Computed values

According to r2SCAN, Li2TaNbO6 (R3) (R3 order with 23% unlike pairs) has a calculated band gap of 2.30 eV. At the LDA level, MgCdSe₂ (R3m, No. 160) shows a calculated band gap of 1.01 eV. According to HSE06@PBE, Sn₂OH₂ (C2/m, No. 12) (+1.5% biaxial strain in the (010) plane, other dimensions held) has a calculated band gap of 0.79 eV. At the HSE06@PBE level, a freestanding sheet of W₃MoS₇Te (-1.2% biaxial strain in its plane) shows a calculated band gap of 2.27 eV. At the HSE06 level, AuBiS₂ (P3m1, No. 156) (on the lattice of AuInS2) shows a calculated band gap of 0.00 eV. According to PBE+D3, NaPSeTe (P3m1, No. 156) (at 1.5 GPa) has a calculated band gap of 0.16 eV. According to HSE06, CdZnS2 (P3m1) (+3% uniaxial strain along [11-20]) has a calculated band gap of 2.35 eV. At the GW (G0W0 from PBE) level, Sc₂O₂Se (I4/mmm, No. 139) shows a calculated band gap of 2.59 eV. According to RPBE+D3, B3 AlP (at 1.5 GPa) has a calculated band gap of 1.65 eV. When AlP (zinc blende, F-43m) at ambient pressure is measured, the band gap is 2.43 eV (298 K). At the r2SCAN level, ferroelectric orthorhombic ZrO₂ (+2% biaxial strain in the (001) plane) shows a calculated band gap of 4.38 eV. Experiment gives unstrained ZrO2 (phase not stated) a band gap of 5.8 eV. According to PBEsol, PtPdSi₂ (Pmn2₁, No. 31) (+0.8% biaxial strain in the (100) plane) has a calculated band gap of 0.00 eV. At the PBEsol level, BaS (F-43m) shows a calculated band gap of 2.66 eV. As measured, BaS (Fm-3m) has a band gap of 4.0 eV. At the HSE06 level, a freestanding sheet of InTe shows a calculated band gap of 1.92 eV. According to HSE06, Rb₂BrI (P4/mmm, No. 123) has a calculated band gap of 5.02 eV. At the PBEsol level, InB₄N₅ (R3m, No. 160) (on the lattice of GaB4N5) shows a calculated band gap of 0.00 eV. According to PBE, MgZnO₂ (Pmn2₁, No. 31) has a calculated band gap of 1.91 eV. In the lab, Mg0.5Zn0.5O (alloy) shows a band gap of 4.5 eV (film).